{"compound": "bulk solid ZnO", "space_group": "P63mc", "system": "etch reaction ZnO(s) + 2 CH3SH(g) → Zn(SCH3)2(g) + H2O(g)", "method": "RPBE//r2SCAN+rVV10", "remark": "only r2SCAN+rVV10 has a lab check's verdict", "energy change of the overall reaction per etched atom [eV]": 0.01}
{"compound": "adatom on Mo(110)", "system": "reaction Mo* + 3 CO(g) → Mo(CO)3(g) at the added Mo atom (originally bonded to 4 Mo), A = 1.75 nm² per surface cell", "method": "RPBE//r2SCAN+rVV10", "remark": "not checked against measurements", "energy change of the overall reaction per etched atom [eV]": -0.81}
{"compound": "LaCl3 (10-10) surface", "system": "reaction La* + 3 Cl* + PMe3(g) → La vacancy + LaCl3(PMe3)(g) at a top La atom (originally bonded to 8 Cl), A = 1.96 nm² per surface cell", "method": "RPBE//r2SCAN+rVV10", "remark": "not checked against measurements", "energy change of the overall reaction per etched atom [eV]": 1.38}
{"compound": "amorphous HfO2 with 6.7 F/nm²", "system": "reaction Hf* + 4 F* + 4 C2H6(g) → Hf vacancy + Hf(C2H5)4(g) + 4 HF(g) at a top Hf atom (originally bonded to 5 F and 1 O), A = 1.19 nm² per surface cell", "method": "RPBE//r2SCAN+rVV10", "remark": "r2SCAN+rVV10 missed its lab check on which materials etch; one patch of a glass that a learned potential made; the surface is metastable, as it has a lower form", "energy change of the overall reaction per etched atom [eV]": 11.66}
{"compound": "bulk solid MgCl2", "space_group": "R-3m", "system": "etch reaction MgCl2(s) + H2O(g) → MgCl(OH)(g) + HCl(g)", "method": "ωB97M-V//r2SCAN+rVV10", "remark": "only r2SCAN+rVV10 has a lab check's verdict", "energy change of the overall reaction per etched atom [eV]": 3.54}
{"compound": "LaF3(0001)", "system": "reaction La* + 3 F* + 2 HBr(g) → La vacancy + LaFBr2(g) + 2 HF(g) at a top La atom (originally bonded to 9 F), 1.33 nm² cell", "method": "rev-vdW-DF2//r2SCAN+rVV10", "remark": "r2SCAN+rVV10 missed its lab check on which materials etch", "energy change of the overall reaction per etched atom [eV]": 5.42}
{"compound": "ZnF2 (110) surface", "system": "reaction Zn* + 2 F* + NH3(g) → Zn vacancy + ZnF2(NH3)(g) at a top Zn atom (originally bonded to 5 F), A = 1.65 nm² per surface cell", "method": "rev-vdW-DF2//r2SCAN+rVV10", "remark": "not checked against measurements", "energy change of the overall reaction per etched atom [eV]": 2.25}
{"compound": "LiF (100) surface", "system": "reaction Li* + F* + 2 CO(g) → Li vacancy + LiF(CO)2(g) at a top Li atom (originally bonded to 5 F), A = 1.18 nm² per surface cell", "method": "RPBE//r2SCAN+rVV10", "remark": "not checked against measurements", "energy change of the overall reaction per etched atom [eV]": 2.69}
{"compound": "adsorbate-free amorphous Al2O3", "system": "reaction Al* + 3 HCl(g) + 2 NH3(g) → Al vacancy holding 3 H + AlCl3(NH3)2(g) at a top Al atom (originally bonded to 3 O), A = 1.11 nm² per surface cell", "method": "rev-vdW-DF2//r2SCAN+rVV10", "remark": "not checked against measurements; one patch of a glass that a learned potential made", "energy change of the overall reaction per etched atom [eV]": -4.35}
{"compound": "F-terminated m-HfO2(-111) (18.3 F nm⁻²)", "system": "reaction Hf* + 4 F* + 2 HNMe2(g) → Hf vacancy + HfF2(NMe2)2(g) + 2 HF(g) at a top Hf atom (originally bonded to already come out onto the surface, 6.3 Å from its site, and has 6 F), rebuilt surface, 1.31 nm² simulation cell", "method": "HSE06-D3(BJ)//r2SCAN+rVV10", "remark": "r2SCAN+rVV10 missed its lab check on which materials etch; the surface has many rebuilt forms, and lower ones may exist; the surface is metastable, as it has a lower form", "energy change of the overall reaction per etched atom [eV]": 4.78}
{"compound": "CoCl2(10-14)", "system": "reaction Co* + 2 Cl* + 2 CO(g) → Co vacancy + CoCl2(CO)2(g) at a top Co atom (originally bonded to 5 Cl), 1.49 nm² cell", "method": "r2SCAN+rVV10", "remark": "not checked against measurements; another spin state is close in energy", "energy change of the overall reaction per etched atom [eV]": 0.89}
{"compound": "bulk solid ScF3", "space_group": "Pm-3m", "system": "etch reaction ScF3(s) + CO(g) → ScF3(CO)(g)", "method": "RPBE//r2SCAN+rVV10", "remark": "only r2SCAN+rVV10 has a lab check's verdict", "energy change of the overall reaction per etched atom [eV]": 2.03}
{"compound": "bulk solid MgF2", "space_group": "P42/mnm", "system": "etch reaction MgF2(s) + HCl(g) → MgFCl(g) + HF(g)", "method": "r2SCAN+rVV10", "energy change of the overall reaction per etched atom [eV]": 4.16}
{"compound": "fivefold-coordinated site on the α-AlF3 (01-12) surface", "system": "reaction Al* + 3 F* + NH3(g) → Al vacancy + AlF3(NH3)(g) at a top Al atom (originally bonded to 5 F), A = 1.92 nm² per surface cell", "method": "r2SCAN+rVV10", "remark": "not checked against measurements", "energy change of the overall reaction per etched atom [eV]": 3.82}
{"compound": "HfF4(100)", "system": "reaction Hf* + 4 F* + 2 C2H6(g) → Hf vacancy + HfF2(C2H5)2(g) + 2 HF(g) at a top Hf atom (originally bonded to 6 F), 1.52 nm² cell", "method": "HSE06-D3(BJ)//r2SCAN+rVV10", "remark": "r2SCAN+rVV10 missed its lab check on which materials etch", "energy change of the overall reaction per etched atom [eV]": 7.85}
{"compound": "bulk YF3", "space_group": "Pnma", "system": "etch reaction YF3(s) + HCl(g) → YF2Cl(g) + HF(g)", "method": "ωB97M-V//r2SCAN+rVV10", "remark": "only r2SCAN+rVV10 has a lab check's verdict", "energy change of the overall reaction per etched atom [eV]": 4.81}
{"compound": "clean Sc2O3(111) surface of the bixbyite phase", "system": "reaction Sc* + 3 Hacac(g) → Sc vacancy holding 3 H + Sc(acac)3(g) at a top Sc atom (originally bonded to 5 O), A = 1.67 nm² per surface cell", "method": "HSE06-D3(BJ)//r2SCAN+rVV10", "remark": "r2SCAN+rVV10 missed its lab check on which materials etch; the last uptake includes an O atom's return to its site", "energy change of the overall reaction per etched atom [eV]": -1.27}
{"compound": "(101) facet of anatase TiO2, fluorinated with 10.3 F per nm²", "system": "reaction Ti* + 4 F* + 3 Hhfac(g) → Ti vacancy + TiF(hfac)3(g) + 3 HF(g) at a top Ti atom (originally bonded to 4 O and 2 F), A = 1.16 nm² per surface cell", "method": "ωB97M-V//r2SCAN+rVV10", "remark": "r2SCAN+rVV10 missed its lab check on which materials etch; the last uptake includes an O atom's return to its site", "energy change of the overall reaction per etched atom [eV]": 4.01}
{"compound": "amorphous-state HfF4", "system": "reaction Hf* + 4 F* + 2 SiI4(g) → Hf vacancy + HfF2I2(g) + 2 SiFI3(g) at a top Hf atom (originally bonded to 6 F), A = 1.39 nm² per surface cell", "method": "RPBE//r2SCAN+rVV10", "remark": "r2SCAN+rVV10 missed its lab check on which materials etch; one site of one small amorphous model", "energy change of the overall reaction per etched atom [eV]": 0.46}
{"compound": "fluorinated β-Ga2O3(010) with 11.6 F/nm²", "system": "reaction Ga* + 3 F* + 2 SiCl4(g) → Ga vacancy + GaFCl2(g) + 2 SiFCl3(g) at a top Ga atom (originally bonded to 3 F and 2 O), A = 1.37 nm² per surface cell", "method": "HSE06-D3(BJ)//r2SCAN+rVV10", "remark": "r2SCAN+rVV10 missed its lab check on which materials etch; the surface is metastable, as it has a lower form", "energy change of the overall reaction per etched atom [eV]": 2.56}
{"compound": "NiCl2(10-14)", "system": "reaction Ni* + 2 Cl* + H2O(g) → Ni vacancy + NiCl(OH)(g) + HCl(g) at a top Ni atom (originally bonded to 5 Cl), 1.44 nm² cell", "method": "HSE06-D3(BJ)//r2SCAN+rVV10", "remark": "r2SCAN+rVV10 missed its lab check on which materials etch", "energy change of the overall reaction per etched atom [eV]": 4.15}
{"compound": "beta-ZrF4 (-111)", "system": "reaction Zr* + 4 F* + CO(g) → Zr vacancy + ZrF4(CO)(g) at a top Zr atom (originally bonded to 6 F), A = 1.80 nm² per surface cell", "method": "HSE06-D3(BJ)//r2SCAN+rVV10", "remark": "not checked against measurements", "energy change of the overall reaction per etched atom [eV]": 2.12}
{"compound": "bulk Ru crystal", "space_group": "P63/mmc", "system": "etch reaction Ru(s) + 3 CO(g) → Ru(CO)3(g)", "method": "RPBE//r2SCAN+rVV10", "remark": "only r2SCAN+rVV10 has a lab check's verdict", "energy change of the overall reaction per etched atom [eV]": -0.35}
{"compound": "bulk solid GaF3", "space_group": "R-3c", "system": "etch reaction GaF3(s) + 2 HNMe2(g) → GaF(NMe2)2(g) + 2 HF(g)", "method": "r2SCAN+rVV10", "energy change of the overall reaction per etched atom [eV]": 3.70}